Calculations on the reaction Mo(OH)Cl3* + H* → MoCl3* + H2O* on the Mo(110) surface with harmonic transition-state theory on RPBE//rev-vdW-DF2 (remark: only an estimate, as no saddle converged; further bonds break past the saddle) yield a log10 of the forward rate constant in s⁻¹ (200 °C, per site at unit coverages) of -5.5, a log10 of the forward rate constant in s⁻¹ (300 °C, per site at unit coverages) of -2.0, a log10 of the forward rate constant in s⁻¹ (400 °C, per site at unit coverages) of 0.5 and a log10 of the backward rate constant in s⁻¹ (300 °C, per site at unit coverages) of 10.2. Calculations on the reaction CH2C(CH)CH2* + O* → CH2C(C)CH2* + OH* on the Ru(0001) surface with harmonic transition-state theory on optB88-vdW//rev-vdW-DF2 (remark: the same calculation in rev-vdW-DF2 missed its lab check on barriers) yield a log10 of the forward rate constant in s⁻¹ (200 °C, per site at unit coverages) of -1.8, a log10 of the forward rate constant in s⁻¹ (300 °C, per site at unit coverages) of 0.9, a log10 of the forward rate constant in s⁻¹ (400 °C, per site at unit coverages) of 2.7 and a log10 of the backward rate constant in s⁻¹ (300 °C, per site at unit coverages) of 4.2. Calculations on *CH3CHCHCH2 → *CH2CHCHCH2 + *H over Rh(111) with harmonic transition-state theory on rev-vdW-DF2 (remark: this method missed its lab check on barriers) yield a log10 of the forward rate constant in s⁻¹ (200 °C) of 8.0, a log10 of the forward rate constant in s⁻¹ (300 °C) of 8.8, a log10 of the forward rate constant in s⁻¹ (400 °C) of 9.4 and a log10 of the backward rate constant in s⁻¹ (300 °C, per site at unit coverages) of 6.6. Calculations on the reaction Ir(EtCp)(cod)* → Ir(cod)* + (EtCp)* on Si-terminated IrSi(011) (axes b < a < c) (cod: 1,5-cyclooctadiene) with harmonic transition-state theory on optB88-vdW//rev-vdW-DF2 (remark: the same calculation in rev-vdW-DF2 missed its lab check on barriers; the barrier may be far too high, as the path may not begin at the reactant's lowest pose; DFT didn't follow the whole path) yield a log10 of the forward rate constant in s⁻¹ (200 °C) of 1.4, a log10 of the forward rate constant in s⁻¹ (300 °C) of 3.3, a log10 of the forward rate constant in s⁻¹ (400 °C) of 4.6, a log10 of the backward rate constant in s⁻¹ (300 °C, per site at unit coverages) of -13.9 and a log10 of the reaction probability per collision from the gas (300 °C) of -2.7. With harmonic transition-state theory on r²SCAN+rVV10//rev-vdW-DF2, we obtain for the reaction Al(C2H5)* → Al* + C2H5* on Al-terminated RuAl(100) (remark: the same calculation in rev-vdW-DF2 missed its lab check on barriers) a log10 of the forward rate constant in s⁻¹ (200 °C) of 8.5, a log10 of the forward rate constant in s⁻¹ (300 °C) of 9.2, a log10 of the forward rate constant in s⁻¹ (400 °C) of 9.6 and a log10 of the backward rate constant in s⁻¹ (300 °C, per site at unit coverages) of 8.7. Calculations on the reaction Al(CH3CH(CH2)CH3)F2* → AlF2* + CH3CH(CH2)CH3* on Al-terminated Al3Ti(110) with harmonic transition-state theory on r²SCAN+rVV10//rev-vdW-DF2 (remark: the same calculation in rev-vdW-DF2 missed its lab check on barriers; an earlier saddle may be higher; no saddle was found on the path) yield a log10 of the forward rate constant in s⁻¹ (200 °C) of 7.1, a log10 of the forward rate constant in s⁻¹ (300 °C) of 8.3, a log10 of the forward rate constant in s⁻¹ (400 °C) of 9.2, a log10 of the backward rate constant in s⁻¹ (300 °C, per site at unit coverages) of 13.1 and a log10 of the reaction probability per collision from the gas (300 °C) of 0.0. With harmonic transition-state theory on RPBE//rev-vdW-DF2, we obtain for the reaction MoOBr3* → MoOBr2* + Br* on Mo/Si-terminated tetragonal MoSi2(110) a log10 of the forward rate constant in s⁻¹ (200 °C) of 10.8, a log10 of the forward rate constant in s⁻¹ (300 °C) of 11.2, a log10 of the forward rate constant in s⁻¹ (400 °C) of 11.4 and a log10 of the backward rate constant in s⁻¹ (300 °C, per site at unit coverages) of 12.5. With harmonic transition-state theory on RPBE//rev-vdW-DF2, we obtain for AlH3Cl(ads) → AlH3(ads) + Cl(ads) on Al-terminated γ-TiAl(110) (remark: a bond is so stretched that an adsorbate may be little more than its pieces; the saddle has no imaginary mode on a rigid slab) a log10 of the forward rate constant in s⁻¹ (200 °C) of 4.4, a log10 of the forward rate constant in s⁻¹ (300 °C) of 5.9 and a log10 of the forward rate constant in s⁻¹ (400 °C) of 6.9. With harmonic transition-state theory on optB88-vdW//rev-vdW-DF2, we obtain for AlF* → Al* + F* on CoAl(110) (Al/Co termination) (remark: the same calculation in rev-vdW-DF2 missed its lab check on barriers) a log10 of the forward rate constant in s⁻¹ (200 °C) of -2.6, a log10 of the forward rate constant in s⁻¹ (300 °C) of 0.0, a log10 of the forward rate constant in s⁻¹ (400 °C) of 1.8, a log10 of the backward rate constant in s⁻¹ (300 °C, per site at unit coverages) of 12.0 and a log10 of the reaction probability per collision from the gas (300 °C) of 0.0. Calculations on *CF4 → *CF3 + *F over Cu(111) with harmonic transition-state theory on optB88-vdW//rev-vdW-DF2 (remark: the same calculation in rev-vdW-DF2 missed its lab check on barriers) yield a log10 of the forward rate constant in s⁻¹ (200 °C) of -4.3, a log10 of the forward rate constant in s⁻¹ (300 °C) of -1.2, a log10 of the forward rate constant in s⁻¹ (400 °C) of 1.1, a log10 of the backward rate constant in s⁻¹ (300 °C, per site at unit coverages) of -0.3 and a log10 of the reaction probability per collision from the gas (300 °C) of -14.3. Calculations on the reaction CHCCHCHC* → CCHCHC* + CH* on Co(0001) with harmonic transition-state theory on rev-vdW-DF2 (remark: this method missed its lab check on barriers) yield a log10 of the forward rate constant in s⁻¹ (200 °C) of 1.6, a log10 of the forward rate constant in s⁻¹ (300 °C) of 3.6, a log10 of the forward rate constant in s⁻¹ (400 °C) of 5.0 and a log10 of the backward rate constant in s⁻¹ (300 °C, per site at unit coverages) of 6.6. With harmonic transition-state theory on optB88-vdW//rev-vdW-DF2, we obtain for the reaction RhCl(CO)2* → RhCl(CO)* + CO* on Al/Rh-terminated RhAl(110) (remark: the same calculation in rev-vdW-DF2 missed its lab check on barriers; it probably has a faster way to split) a log10 of the forward rate constant in s⁻¹ (200 °C) of 11.1, a log10 of the forward rate constant in s⁻¹ (300 °C) of 11.5, a log10 of the forward rate constant in s⁻¹ (400 °C) of 11.7, a log10 of the backward rate constant in s⁻¹ (300 °C, per site at unit coverages) of 4.7 and a log10 of the reaction probability per collision from the gas (300 °C) of 0.0.